Simulation summary

| formula | space group | method | B$_{0}$ [GPa] |
|---|---|---|---|
| copper diphosphide | P2$_{1}$/c | r²SCAN | 99 |
| Sr$_{5}$Fe$_{4}$WO$_{15}$ | C2/m | r2SCAN+U | 162 |
| AgNiScF$_{6}$ | P$\bar{3}$1c | r2SCAN+U | 53 |
| BaSr$_{2}$Al$_{2}$Sb$_{4}$ | C2/m | r2SCAN+rVV10 | 34 |
| Gd$_{3}$TaO$_{7}$ | Pnma | r²SCAN | 136 |
| La$_{3}$Te$_{4}$Br | Pnma | r2SCAN+rVV10 | 56 |
| Ti$_{3}$VIr$_{2}$ | P$\bar{3}$m1 | r²SCAN | 206 |
| TmPdZn | Pnma | r²SCAN | 104 |
| BaCaSn | Pnma | r²SCAN | 30 |
| YNbGe | I4/mmm | r²SCAN | 105 |
| MnRh$_{6}$Sn | P4/mmm | r²SCAN | 223 |
| gadolinium chromate(V) | I4$_{1}$22 | r2SCAN+U | 133 |